Computed values

With HSE06 on r2SCAN geometries, we obtain for an In atom (bonded to 6 O; 3.60 Å from the defect) at an O vacancy holding two H (charge 0; as two H on metals; the missing O was bonded to 3 In and 1 Ga; nearest metals Ga at 1.9 Å, In at 2.3 Å, In at 2.4 Å, In at 2.8 Å and In at 3.6 Å) in amorphous InGaZnO₄ with a low mass density of 5.53 g cm⁻³ (remark: such values missed their lab check, which had only other elements; a learned potential made the glass; includes a lasting rearrangement of the glass; the sign means little, as η is near 1) a ¹¹⁵In NMR quadrupolar coupling parameter C_Q of 228 MHz.